DFT results

Formula, System, Functional, Remark, Transition-state Bader charge of the reacting Ni atom [e], Transition-state Bader charge of the reacting C atom [e], Transition-state Bader charge of the reacting H atom [e]
"clean NiSi(010) facet (space group No. 62 in the Pnma setting, shortest lattice vector b)", "reaction BuSH → C4H9S* + H* (by C-H scission; BuSH = butanethiol), 1.13 nm² cell", r2SCAN+rVV10, the slab has a lower form, -0.20, -0.13, -0.04